Calculated properties

crystal  space group  system  theory  remark  result
H-terminated Si(111) (one H per top Si atom) with 3.5 H per nm² additionally adsorbed  -  surface unit cell of 1.15 nm²  HSE06//r²SCAN+rVV10  a rebuilt layer, which a real surface needn't reach; r2SCAN+rVV10 missed its lab check on level shifts  vacuum level shift relative to the unmodified surface, referenced to the electrostatic potential deep in the slab 0.02 eV
gaseous Ta(NEt)I3  -  name: (ethylimido)triiodotantalum  binary-encounter-Bethe (BEB) theory on G0W0 levels//ωB97X-D3(BJ)  not checked against measurements  total electron-impact ionization cross section at 70 eV 28.9 Å²; total electron-impact ionization cross section at 100 eV 27.0 Å²; total electron-impact ionization cross section at 200 eV 20.2 Å²; total electron-impact ionization cross section at 500 eV 11.3 Å²; total electron-impact ionization cross section at 1000 eV 6.76 Å²
(0001)-oriented α-Al2O3 with its surface hydroxylated to 15.3 bridging OH per nm²  -  surface O atom (bonded to 2 Al, and to Hf of the adsorbate; level with the adsorbate-free surface's top heavy atom; one of 3 alike) beside the adsorbed product of the step O-H* + (O)2HfCl2* → (O)3HfCl* + HCl (earlier: HfCl4 binds at O-H and loses Cl as HCl, then the grafted group loses Cl as HCl to another O-H), coverage 0.73 × 10¹⁴ cm⁻²  PBEsol ΔSCF on r²SCAN+rVV10 geometries  its lab check passed, but had no case like this; the product may have lower forms  EB(O 1s) − EB(substrate O 1s) 0.16 eV
borophosphosilicate glass with three B and two P to 14 Si (modelled as Si28B6P4O75)  -  reaction Si-O + HCl → Si-Cl + H-O of one molecule with one Si-O bond, at one 1.61 Å bond picked as typical, with the attacked Si bonded to 4 O, and the leaving O to 2 Si at an angle of 150° to the bond  PBE0-D3(BJ) on r²SCAN+rVV10 geometries  not checked against measurements; the glass is a bond-switching model  insertion energy of the intact molecule from the gas phase to a site beside the bond in the empty glass -0.35 eV
clean W(100)  -  one impact of a neutral 25 eV He atom, normal impact, aim point at in-plane distances of 1.16 and 1.63 Å from two outermost-layer W atoms, sample at 0 K, depths referenced to the topmost host atom, negative outward  r²SCAN molecular dynamics  one trajectory, not a mean  total kinetic energy of the slab atoms after 400 fs 6.63 eV
monoclinic HfO2  -  Se-on-O substitution, charge +1, spin 1/2, on the O site with 3 Hf at a mean 2.08 Å, about C1 symmetry, nucleus: Hf with 6 O at 2.04 to 2.27 Å and 1 Se at 2.52 Å, 2.52 Å from the atom with the most spin  HSE06  this charge is never the stable one  spin density integrated over the atom's Voronoi cell 0.028 electrons; spin-up minus spin-down s occupation in the atom's PAW sphere 0.001 electrons; p-orbital spin population in the atom's PAW sphere 0.002 electrons; integrated d spin density inside the atomic PAW sphere 0.017 electrons
amorphous In-Ga-Zn-O (In:Ga:Zn = 10:1:1)  -  Ga atom (bonded to 4 O at 1.83 to 1.87 Å), defect-free, melt-quenched sample 7  HSE06 on r²SCAN geometries  such values missed their lab check; a learned potential made the glass  ⁷¹Ga quadrupole coupling constant (C_Q) -11.0 MHz
zircon-type HfSiO4  -  Ti-on-Hf substitution, charge +1, spin 1/2, about C1 symmetry, nucleus: Hf with 8 O at 2.06 to 2.32 Å, 2.13 Å from the atom with the most spin  HSE06  the isotropic part lacks core polarization  A_iso(¹⁷⁷Hf) -18.2 MHz; dipolar ¹⁷⁷Hf hyperfine coupling constant T (A∥ = a_iso + 2T) -0.63 MHz
amorphous In2O3  -  O atom (bonded to 4 In; 3.42 Å from the defect) at interstitial H (charge +1; as a hydroxyl; nearest metals In at 2.4 Å, In at 2.7 Å, In at 2.8 Å, In at 2.9 Å and In at 3.7 Å)  r²SCAN  such values missed their lab check; a learned potential made the glass; the sign means little, as η is near 1  nuclear quadrupole coupling constant C_Q of ¹⁷O 3.12 MHz; asymmetry parameter of the nuclear quadrupole interaction 0.91
reaction AlCpCl2* → AlCl2* + (Cp)* on Al-terminated Ni2Al3(10-11)  -  -  r²SCAN+rVV10//rev-vdW-DF2  this method puts whole depositions too far uphill  ΔE_rxn (species adsorbed separately) -0.15 eV
beta-Ga2O3  C2/m  Al on Ga's site next to Li on Ga's site, charge 0, spin 1, on the Ga site with 4 O at a mean 1.84 Å and the Ga site with 6 O at a mean 2.00 Å, about C1 symmetry, nucleus: O with 3 Ga at 1.85 to 1.99 Å, 3.94 Å from the atom with the most spin  PBEsol on HSE06 geometries  -  isotropic ¹⁷O hyperfine constant A_iso -11.6 MHz; A_dip(¹⁷O) (A∥ = A_iso + 2A_dip) -14.7 MHz; quadrupolar coupling constant χ of oxygen-17 2.62 MHz; spin density integrated over the atom's Voronoi cell 0.181 electrons
Si2H6_ad + I_ad → SiH3SiH2_ad + HI_ad on HfSi(210) (Si-terminated, b < c < a)  -  -  harmonic transition-state theory on r²SCAN+rVV10//rev-vdW-DF2  the same calculation in rev-vdW-DF2 missed its lab check on barriers; an adsorbate has partly split; the barrier may be too low, as DFT didn't follow the whole path; the barrier may be far too high, as the path may not begin at the reactant's lowest pose  log10 of the forward rate constant in s⁻¹ at 200 °C, per site at unit coverages -5.9; log10 of the forward rate constant in s⁻¹ at 300 °C, per site at unit coverages -2.4; log10 of the forward rate constant in s⁻¹ at 400 °C, per site at unit coverages 0.1; 300 °C reverse rate constant per site at unit coverages, log10(k/s⁻¹) 6.7
gas-phase protolytic ligand exchange between HfI4 and CH3C(O)OH forming Hf(CH3C(O)O)I3 and HI  -  -  ωB97M-V//ωB97X-D3(BJ)  -  Eckart-barrier tunneling enhancement factor at the highest saddle point at 100 °C 1; Eckart-barrier tunneling enhancement factor at the highest saddle point at 200 °C 1; Eckart-barrier tunneling enhancement factor at the highest saddle point at 300 °C 1; Eckart-barrier tunneling enhancement factor at the highest saddle point at 400 °C 1
aluminum nitride AlN  -  Mg-on-Al substitution neighboring an O-on-N substitution, charge +1, spin 1/2, about Cs symmetry, nucleus: Al with 4 N at 1.87 to 1.91 Å, 1.91 Å from the atom with the most spin, mean of 2 alike  r²SCAN on HSE06 geometries  the isotropic part lacks core polarization  ²⁷Al isotropic hyperfine coupling constant -21.0 MHz; ²⁷Al anisotropic hyperfine constant b (A∥ = a + 2b) 0.57 MHz
the reaction 3 NiSi(s) + Ni(PF3)4(g) → 2/3 Ni5P4(s) + 2/3 NiP2(s) + 3 SiF4(g)  -  -  RPBE//rev-vdW-DF2  this method missed its lab check, putting depositions too far uphill  ΔG_rxn (200 °C, each gas at 1 bar) -9.62 eV; ΔG_rxn (300 °C, each gas at 1 bar) -9.87 eV; ΔG_rxn (400 °C, each gas at 1 bar) -10.10 eV
gaseous CrCp  -  name: (cyclopentadienyl)chromium  binary-encounter-Bethe (BEB) theory on G0W0 levels//ωB97X-D3(BJ)  not checked against measurements  total electron-impact ionization cross section at 8 eV 0.329 Å²; total electron-impact ionization cross section at 10 eV 1.42 Å²; total electron-impact ionization cross section at 12 eV 2.57 Å²; total electron-impact ionization cross section at 15 eV 4.78 Å²; total electron-impact ionization cross section at 20 eV 8.35 Å²; total electron-impact ionization cross section at 30 eV 13.3 Å²